{"formula": "ZnCu", "sg": "P-6m2", "xc": "DFT-LDA", "N(E) within ~0.2 eV of E_F [states/eV per atom]": 0.303, "avg. Fermi velocity v_F [10⁵ m/s]": 10.38}